DFT results

A $\mathrm{Mg_{Al}}$ center in monoclinic Al$_{7}$BN$_{8}$ in Cm (ordered compound, not a random alloy, Wyckoff site 4b, 4 × N at d$_{avg}$ = 1.90 Å) was studied in DFT-r2SCAN, where its Bader charge of the Mg atom in charge state +2 equals 1.69 e and its Bader charge of the Mg atom in charge state -1 equals 1.69 e.
Within CCSD(T)//ωB97X-D3(BJ), the gas-phase dissociative ionization e⁻ + SiMe2I2 → SiMeI2⁺ + CH3 + 2 e⁻ (remark: not checked against measurements) is found to have an E$_{th}$ (thermochemical, 0 K) of 10.71 eV.
Within ωB97M-V/SMD//B3LYP-D4 with no outer waters, the aqueous equilibrium [In(HO2)(H2O)5]²⁺ + HO2⁻ ⇌ [In(HO2)2(H2O)5]⁺ (ligand, in any protonation state: peroxide) (remark: this method missed its lab check; the method's mean absolute error on like measurements is 8.1 log units) is found to have a log K for binding at 25 °C of 12.2 and a Δ$_{r}$G° at 25 °C of -69.6 kJ/mol.
Within optB88-vdW//r2SCAN+rVV10, tricarbonyl(trimethylenemethane)ruthenium adsorbed on a full inhibitor layer of pivalic acid (bound by tBuCOOH + OH* → C5H9O2* + H2O; 0.7 per nm²) on methylated a-SiO$_{2}$ representing SiOCH, with surface densities of 2.8 nm⁻² for Si-CH$_{3}$ and 1.4 nm⁻² for OH (cell footprint 1.45 nm²) (remark: not checked against measurements; one patch of a glass that a learned potential made; the slab may have a lower form) is found to have a molecular E$_{ads}$, negative for exothermic adsorption of -0.76 eV.
Within DFT-r2SCAN, the CsCl-type NiAl(110) / about 5 Å of melt-quenched TaN / CsCl-type NiAl(110) junction (average of 3 small cells, bottom to top, close-packed directions parallel) (remark: this method missed its lab check; a learned potential made the glass; the film has reacted with the leads) is found to have a W$_{sep}$,rigid at the weakest cut of 2.94 J/m² and a work of separation after relaxation at the weakest rigid cleavage plane of 2.13 J/m².
A $\mathrm{Ti_{i}}$ center in monoclinic HfO$_{2}$ (total magnetic moment 0 μB for q = +2 and 1 μB for q = +1) was studied in DFT-r2SCAN (remark: the spin is unsure; a lower electronic state was found; the host also self-traps holes; such energies were too low in their lab check), where its vertical emission energy for radiative hole capture at charge state +1 equals 2.49 eV and its optical ionization energy (vertical) for hole detrapping from charge +2 equals 4.10 eV.
adsorbed CHCHCCO on Cu(111) was studied in r2SCAN+rVV10//rev-vdW-DF2 (remark: the same calculation in rev-vdW-DF2 missed its lab check), where its formation energy relative to CH$_{4}$(g), H$_{2}$O(g) and H$_{2}$(g) equals 6.98 eV.
O-vacancy defect near the interface of an amorphous La$_{2}$O$_{3}$ film on amorphous HfO$_{2}$ (3.5 Å inside amorphous La$_{2}$O$_{3}$ from interface 2, site with 4 bonds to La, E$_{F}$ set at E$_{V}$ of amorphous La$_{2}$O$_{3}$, exchange with O$_{2}$ molecules) was studied in HISS (remark: one site in one model; not checked against measurements), where its ΔH$_{f}$ (q = +1) equals 2.14 eV.